We ran PET-MAD-S 1.6 (machine-learned potential) on Ga4PAsSb2 in I-4 and found that its Voigt–Reuss–Hill shear modulus is 37.06 GPa, its VRH-averaged elastic modulus E is 91.85 GPa, its stiffness matrix element C11 is 93.45 GPa, its stiffness matrix element C12 is 40.89 GPa, its stiffness matrix element C13 is 42.03 GPa and its stiffness matrix element C33 is 91.15 GPa.
When Mg4La2AlInO2 in I4/mmm is calculated with HSE06, the bulk modulus is 69 GPa.